First-principles data

* W-ended tungsten carbide (0001) covered by potassium (110): r2SCAN+rVV10 work of separation W_sep 1.23 J/m^2, effective work of adhesion min(W_sep, 2γ_metal) 0.265 J/m^2, Young contact angle θY 0 deg, interfacial distance 3.18 angstrom
* corundum-type alumina (11−20) covered by indium (101): r2SCAN+rVV10 interfacial distance 2.36 angstrom